zinc-blende ZnS (F-43m, cubic), at 7.5 gigapascals by DFT-PBEsol -> average electron effective mass 0.18 m_e; vs experiment: ZnS (cubic, F-43m) at ambient pressure: electron mass = 0.34 m_e
CaZn3O4 (P-43m, cubic) by PBE+D3(BJ) -> average electron effective mass 0.25 m_e
TiSiC2 (P3m1) by DFT-PBE (remark: doubtful) -> average electron effective mass 0.29 m_e
MgZnO2 (P-6m2, hexagonal), under biaxial strain of -3% in the (0001) plane, other dimensions fixed by r2SCAN+D3(BJ) -> average electron effective mass 0.29 m_e
hexagonal La2O2S, under biaxial strain of +4.5% in the (0001) plane, other dimensions fixed by DFT-PBEsol -> average electron effective mass 0.98 m_e
BaMg2Sb2 (P-3m1, trigonal), at 4.5 gigapascals by DFT-PBEsol -> average electron effective mass 0.31 m_e
hexagonal Na3Sb (P63/mmc) by DFT-r2SCAN -> average electron effective mass 0.12 m_e
wurtzite ZnO (P63mc, hexagonal), +1.6% (0001) biaxial strain by PBEsol+U -> average electron effective mass 0.17 m_e; vs experiment: unstrained ZnO (P63mc): electron mass = 0.28 m_e (density-of-states)
cubic BAs (F-43m, cubic), +1.2% (001) biaxial strain by PBE+D3 -> average electron effective mass 0.30 m_e
antifluorite Rb2Se (Fm-3m, cubic), -0.75% (001) biaxial strain by revTPSS -> average electron effective mass 0.34 m_e
zinc-blende BP (F-43m), +1.6% uniaxial strain along [001] by DFT-r2SCAN -> average electron effective mass 0.30 m_e; vs experiment: unstrained BP (zincblende, F-43m): electron mass = 0.67 m_e (300 K)
B2NP (Amm2, orthorhombic) by PBE+D3(BJ) (remark: doubtful: the gap is so narrow that the bands may be inverted) -> average electron effective mass 0.59 m_e
cubic K3Bi (Fm-3m), at 1 GPa by DFT-PBEsol -> average electron effective mass 0.07 m_e
zinc-blende BeSe (F-43m, cubic) by DFT-PBEsol -> average electron effective mass 0.34 m_e
K2NiF4-type Cs2CdCl4 (I4/mmm) by DFT-PBEsol -> average electron effective mass 0.49 m_e
rock-salt KCl (Fm-3m, cubic), at 8 gigapascals by r2SCAN+D3(BJ) -> average electron effective mass 0.56 m_e; vs experiment: KCl (Fm-3m) at ambient pressure: electron mass = 0.922 m_e (polaron mass, cyclotron resonance)
B2AsSb (R3m, rhombohedral), uniaxial strain ε = +3% along [0001] by DFT-PBE -> average electron effective mass 0.31 m_e
wurtzite AlN, uniaxial strain ε = +1% along [11-20] by DFT-PBEsol -> average electron effective mass 0.30 m_e
GaAl2BN4 (I-42m), +1.6% biaxial strain in the (100) plane, other dimensions held by rVV10 -> average electron effective mass 0.45 m_e
Cs3Br2Cl (P-3m1, trigonal) by DFT (LDA) -> average electron effective mass 0.51 m_e
ScGa2AlN4 (Cmmm) by DFT (LDA) -> average electron effective mass 0.21 m_e
ScInN2 (R-3m) by DFT-PBEsol -> average electron effective mass 0.41 m_e
AlB2N2P (I-4m2, tetragonal), +1.2% (001) biaxial strain by DFT-r2SCAN -> average electron effective mass 0.36 m_e
InB2N2P (P3m1, trigonal) by r2SCAN+SOC -> average electron effective mass 0.23 m_e